First-principles data

Crystal	Case	Functional	Shortest centre–ligand Mn–N bond length [Å]	Maximum Mn-N distance between the central atom and its ligands [Å]	Central Mn atomic charge from intrinsic atomic orbitals [e]	Q_Bader of the central Mn [e]
gaseous Mn(guan)2	guan: N,N'-diisopropyl-2-dimethylamidoguanidinato	PBE0-D3(BJ)	2.108	2.111	1.29	1.39